Simulation summary

Formula, Symmetry, System, Functional, Result
Ag2TeI4, "I4/m, #87", "(100) slab, 12.0 Å film", DFT-r2SCAN, E_vac − E_CBM 5.13 eV
Al2Ga2Mg, "I4/mmm, #139", -, r²SCAN+SOC, density of electronic states g(E) within roughly 0.2 eV on either side of the Fermi level 0.265 states/eV per atom